{"formula": "Rb₂GeS₃", "sg": "C2/m", "xc": "HSE06+D3", "magnetic moment [μ_B/atom]": 0.00}
{"formula": "Ga₄SnO₈", "sg": "C2/m", "xc": "r²SCAN+rVV10", "crystal density [g/cc]": 5.86, "decomposition energy ΔEd (compound minus competing phases) [meV/atom]": 17, "cohesive energy per atom [eV/atom]": 5.04}
{"formula": "Zr₅NiSb₃ (10-10) surface", "sg": "P6₃/mcm", "case": "no spin", "xc": "r²SCAN", "surface energy σ [J m-2]": 1.16}
{"formula": "Ca7MnSn4Se16", "sg": "C2/m", "xc": "HSEsol", "remark": "the magnetic order is undecided", "magnetic moment [μ_B/atom]": 0.18}
{"formula": "MnIn₂₄Si₂₃O₇₂", "sg": "P312", "xc": "r²SCAN", "remark": "the magnetic order is undecided", "highest magnetic moment on any atom [μB]": 2.46, "net magnetization [T]": 0.02}
{"formula": "Ti4VGa3", "sg": "I4/mmm", "case": "(116) surface", "xc": "r²SCAN", "surface energy σ [J m-2]": 2.12}
{"formula": "CeNi₂Al₃", "sg": "P6/mmm", "xc": "r²SCAN", "magnetic moment [μ_B/atom]": 0.00}
{"formula": "Sr₄Ca₁₁TiO₁₆", "sg": "I4/mmm", "xc": "r²SCAN0", "formation energy from the elements [eV/atom]": -3.06}
{"formula": "YZrNi2", "sg": "Pmma", "xc": "r²SCAN", "elastic shear modulus [GPa]": 25, "elastic modulus [GPa]": 70}
{"formula": "Ti₈C₃N₄", "sg": "C2/m", "case": "slab: large", "xc": "RPBE", "adsorption energy of atomic fluorine at the GGA-RPBE level [eV]": -1.423}
{"formula": "MgPtIn (111) surface", "sg": "F-43m", "xc": "RPBE", "remark": "on the Mg side of (111), O next to Mg, H to Pt", "dissociation barrier of adsorbed H₂O (RPBE) [eV]": 0.46, "RPBE energy of the H₂O dissociation transition state relative to the gas-phase molecule and clean surface [eV]": -0.07, "final-state energy EFS for H₂O dissociation (adjacent fragments, RPBE) [eV]": -0.56}
{"formula": "NbSeS", "sg": "P-3m1", "case": "(0001) surface", "xc": "r²SCAN+D4", "work function [eV]": 5.64}